Simulation summary

MACE-MPA-0 (machine-learned potential) gives K2O6SbTa (P4/mmm) a frequency of the lowest Γ-point optical mode (negative values denote imaginary frequencies) of 53.46 cm^-1.
PBEsol predicts that rock-salt SSn (+1% biaxial strain parallel to (001)) has a frequency of the lowest Γ-point optical mode (negative values denote imaginary frequencies) of -29.67 cm^-1.
PBE predicts that Ge7C (P-43m) has a frequency of the lowest Γ-point optical mode (negative values denote imaginary frequencies) of 83.15 cm^-1.
r²SCAN+SOC predicts that a 2D sheet of S2Ti (using the TiSe2 cell parameters) has a frequency of the lowest Γ-point optical mode (negative values denote imaginary frequencies) of 85.54 cm^-1.
SevenNet-0 (machine-learned potential) gives Sr2SnZrO6 (Pmm2) a frequency of the lowest Γ-point optical mode (negative values denote imaginary frequencies) of 42.56 cm^-1.
SevenNet-0 (machine-learned potential) gives O6Pb2ScTa (P4/mmm) a frequency of the lowest Γ-point optical mode (negative values denote imaginary frequencies) of -154.4 cm^-1.
PET-OMat-S (machine-learned potential) predicts that Al2AsSb (R3m) (+3.6% shear, axes [0001] and [1-100]) has a frequency of the lowest Γ-point optical mode (negative values denote imaginary frequencies) of 58.14 cm^-1.
PET-OMAD-S (machine-learned potential) predicts that Y2InAlN4 (P2/m) has a frequency of the lowest Γ-point optical mode (negative values denote imaginary frequencies) of -47.68 cm^-1.
PBEsol predicts that Ge3Si5 (Amm2) (+1% biaxial strain parallel to (100)) has a frequency of the lowest Γ-point optical mode (negative values denote imaginary frequencies) of 75.79 cm^-1.
PBE gives Pt2Si3 (P6_3/mmc) a frequency of the lowest Γ-point optical mode (negative values denote imaginary frequencies) of -29.07 cm^-1.
MACE-MPA-0 (machine-learned potential) predicts that COY2 (R-3m) has a frequency of the lowest Γ-point optical mode (negative values denote imaginary frequencies) of 121.6 cm^-1.
PET-OMAD-S (machine-learned potential) predicts that AlInTe3 (R-3) has a frequency of the lowest Γ-point optical mode (negative values denote imaginary frequencies) of 39.47 cm^-1.
revPBE+D3(BJ) predicts that As2PbSi (R3m) has a frequency of the lowest Γ-point optical mode (negative values denote imaginary frequencies) of 36.09 cm^-1.
PBE predicts that CdN2Si (R3m) (pressurized to 16 GPa) has a frequency of the lowest Γ-point optical mode (negative values denote imaginary frequencies) of 98.87 cm^-1.
PBE+D3(BJ) predicts that 3R-WS2 (R3m) (at 1 GPa) has a frequency of the lowest Γ-point optical mode (negative values denote imaginary frequencies) of 298.7 cm^-1.
SevenNet-l3i5 (machine-learned potential) predicts that BiF4K (Cmmm) has a frequency of the lowest Γ-point optical mode (negative values denote imaginary frequencies) of 44.06 cm^-1.